First-principles data

Co2Ir in P-3m1 by r2SCAN => largest atomic moment 2.02 μB, magnetisation 0.00 T, size of the spin polarisation at Fermi level 0.00 %, lead of parallel spins over the best other order -11 meV per magnetic atom